Computed values

| Formula | Space group | System | Theory | Remark | Result |
|---|---|---|---|---|---|
| BaSrLa2Co4O10 | I4/mmm | - | r2SCAN meta-GGA | doubtful: the run may have ended in a false, metastable or unconverged electronic or spin state | electronic density of states near the Fermi level (within about 0.4 eV) 0.459 states/eV per atom; spin polarization around the Fermi energy -72.50 %; maximum local spin moment 2.566 Bohr magnetons; alloy formation enthalpy from the P4/mmm parent compounds BaLaCo2O5 and SrLaCo2O5 4.242 meV/atom |
| L12 PdCu3 | Pm-3m | Sc_Pd defect, 1-in-8 replacement | SCAN+rVV10 | - | electronic density of states near the Fermi level (within about 0.4 eV) 0.350 states/eV per atom |
| Ca2Co4Ga5Ge | P1 | dopants on mutually distant sites | DFT (PBEsol) | - | electronic density of states near the Fermi level (within about 0.4 eV) 0.637 states/eV per atom; pair binding energy (negative = bound) -0.152 eV |
| Sc3ZnAl3Si2 | P-62m | Au substituting for Zn, 25% Au | r2SCAN meta-GGA | - | electronic density of states near the Fermi level (within about 0.4 eV) 0.465 states/eV per atom |
| Mg2HfIn | P4/mmm | Nb_Hf defect, 1-in-8 replacement | DFT (PBEsol) | - | electronic density of states near the Fermi level (within about 0.4 eV) 0.443 states/eV per atom |
| L12 TiPd3 | Pm-3m | Ag_Pd defect, 1-in-24 replacement | r2SCAN+rVV10 | doubtful | electronic density of states near the Fermi level (within about 0.4 eV) 1.010 states/eV per atom |
| Zr6NiGa2 | P-62m | Ga_i^× defect, supercell size: 27 atoms | r2SCAN meta-GGA | - | electronic density of states near the Fermi level (within about 0.4 eV) 0.887 states/eV per atom |
| MgTi5Ni6 | C2/m | Hf_Ti defect (site 2 of 3), 1-in-10 replacement | HSE06 hybrid DFT | - | electronic density of states near the Fermi level (within about 0.4 eV) 0.553 states/eV per atom |
| HfPd9Zn2 | P4/mmm | Pt substituting for Pd (site 2 of 4), 1 in 36 | HSE12s | - | electronic density of states near the Fermi level (within about 0.4 eV) 0.568 states/eV per atom |
| ScFe8Al3 | P3m1 | In_Al defect (next to 4 Al and 12 Fe), 1-in-9 replacement | r2SCAN meta-GGA | - | electronic density of states near the Fermi level (within about 0.4 eV) 0.661 states/eV per atom; spin polarization around the Fermi energy -31.99 %; M_tot per cell 55.13 Bohr magnetons; maximum local spin moment 2.588 Bohr magnetons |
| Zr5Pb3Se | P63/mcm | - | DFT (PBEsol) | - | electronic density of states near the Fermi level (within about 0.4 eV) 0.519 states/eV per atom |
| Ba3Sc2O7 | I4/mmm | V_O^× defect (site 3 of 3), supercell size: 24 atoms | DFT (PBEsol) | - | electronic density of states near the Fermi level (within about 0.4 eV) 0.702 states/eV per atom |
| HfNb2V3N6 | P3m1 | - | HSE12 | - | electronic density of states near the Fermi level (within about 0.4 eV) 0.172 states/eV per atom |
| Pt5Ni7 | C2/m | Pd substituting for Ni (site 2 of 3), 1 in 21 | DFT (PBEsol) | - | electronic density of states near the Fermi level (within about 0.4 eV) 1.486 states/eV per atom; spin polarization around the Fermi energy -44.92 %; M_tot per cell 18.36 Bohr magnetons; maximum local spin moment 0.802 Bohr magnetons |
| MgAl11N8As4 | Cm | dopants close together | OFR2 | - | electronic density of states near the Fermi level (within about 0.4 eV) 0.091 states/eV per atom |
| TaW3Se6Te2 | Pmm2 | Bi_Se defect (site 1 of 3), 4.17% Bi doping | optB88-vdW | - | electronic density of states near the Fermi level (within about 0.4 eV) 0.374 states/eV per atom |
| VCr5 | Cmmm | Vac_Cr^× defect (next to 8 Cr), supercell size: 24 atoms | DFT (PBEsol) | - | electronic density of states near the Fermi level (within about 0.4 eV) 0.784 states/eV per atom |
| SrPt2Zn3 | P6/mmm | - | HSE06 hybrid DFT | - | electronic density of states near the Fermi level (within about 0.4 eV) 0.311 states/eV per atom |
| Li2BaCd2Ge2 | R-3m | Ga_Ge defect, 1-in-8 replacement | r2SCAN meta-GGA | - | electronic density of states near the Fermi level (within about 0.4 eV) 0.267 states/eV per atom |
| Ag4In5 | C2/m | - | DFT (PBEsol) | - | electronic density of states near the Fermi level (within about 0.4 eV) 0.322 states/eV per atom |
| ScNiGa4 | P21/m | Pb substituting for Ga (2-fold site), 1 in 16 | DFT (PBEsol) | - | electronic density of states near the Fermi level (within about 0.4 eV) 0.324 states/eV per atom |
| Y2Ir4CoSi3 | P-4m2 | Pd_Ir defect (site 1 of 3), 1-in-16 replacement | DFT (PBEsol) | - | electronic density of states near the Fermi level (within about 0.4 eV) 0.601 states/eV per atom; spin polarization around the Fermi energy -6.89 %; M_tot per cell 3.813 Bohr magnetons; maximum local spin moment 1.040 Bohr magnetons |
| MgLa5Sc2 | I4mm | Sc_Mg^× defect, supercell size: 32 atoms | DFT (PBEsol) | - | electronic density of states near the Fermi level (within about 0.4 eV) 1.343 states/eV per atom |
| Mg3Zr | P4/mmm | Kr_i^× defect, supercell size: 48 atoms | MN12-SX | - | electronic density of states near the Fermi level (within about 0.4 eV) 0.485 states/eV per atom |
| HfCoPtIn | R3m | V_In^× defect, supercell size: 32 atoms | r2SCAN meta-GGA | - | electronic density of states near the Fermi level (within about 0.4 eV) 0.438 states/eV per atom; spin polarization around the Fermi energy -0.40 %; M_tot per cell 0.784 Bohr magnetons; maximum local spin moment 1.688 Bohr magnetons |
| Ba2GaSi3 | Fmmm | - | OFR2 | - | electronic density of states near the Fermi level (within about 0.4 eV) 0.485 states/eV per atom |
| Ta2PdAl3 | P63/mmc | Pd_Al^× defect, supercell size: 36 atoms | HSE06 hybrid DFT | - | electronic density of states near the Fermi level (within about 0.4 eV) 0.358 states/eV per atom |
| CoSn2 | I4/mcm | Ni substituting for Sn, 6.25% Ni | r2SCAN+SOC | - | electronic density of states near the Fermi level (within about 0.4 eV) 0.640 states/eV per atom |
| Ti3Zn2Ga | C2/m | - | DFT-LDA | - | electronic density of states near the Fermi level (within about 0.4 eV) 0.908 states/eV per atom |
| Mn3SiGe | R-3m | - | DFT (PBEsol) | - | electronic density of states near the Fermi level (within about 0.4 eV) 0.958 states/eV per atom; spin polarization around the Fermi energy 39.25 %; maximum local spin moment 0.994 Bohr magnetons; alloy formation enthalpy from the R-3m parent compounds Mn3Ge2 and Mn3Si2 -9.050 meV/atom |
| Sc2ZrS3 | P63/mmc | neutral Sc interstitial, 36-atom cell | vdW-DF-C09 | - | electronic density of states near the Fermi level (within about 0.4 eV) 0.513 states/eV per atom |
| MgScRh4 | F-43m | - | BEEF-vdW | - | electronic density of states near the Fermi level (within about 0.4 eV) 0.919 states/eV per atom |